We ran r2SCAN on V_O with 2 added F near the a-HfO2/a-SiO2 interface (distance from interface 1 into the amorphous HfO2: 2.7 Å) (remark: one site in one model; a metastable level in HSE06; involves a charge at which the stack's own anions bond to each other; the same calculation in HSE06 missed its lab check) and found that its thermodynamic charge-state transition energy (+2/+1) measured from the valence band top of amorphous HfO2 is 1.38 eV.